zincite (ZnO), N at the O position neighboring a Li interstitial defect, in its lowest form at each charge / r²SCAN (remark: not checked against measurements) / relaxation volume ΔV_rel of the 0 charge state: 5.6 Å³ / strain derivative of the formation energy in charge state 0 under tensile biaxial strain in the (001) plane: -48 meV/% / lowest slope of formation energy vs. tensile strain among defect orientations, uniaxial stress along [100], charge 0: -15 meV/% / rate of change of the formation energy with uniaxial-stress tensile strain along [100], q = 0, highest value over orientations: -9 meV/%
polar orthorhombic HfO₂ [Pca2₁], Co interstitial defect, in the lowest form on its migration path / GGA-PBEsol (remark: not checked against measurements) / relaxation volume ΔV_rel of the 0 charge state: 8.2 Å³